| compound | symmetry | method | remark | energy of mixing ΔE_mix (reference states: YPtAg and ScPtAg, both in space group Cmcm) [meV/atom] |
|---|---|---|---|---|
| YScPt2Ag2 | Pm | HSE12+SOC | doubtful: it includes the strain energy of another functional's geometry | 18.95 |